Q: What does B3LYP give for Si3Ge2Sn (P3m1)?
A: The theoretical smallest direct gap is 1.438 eV.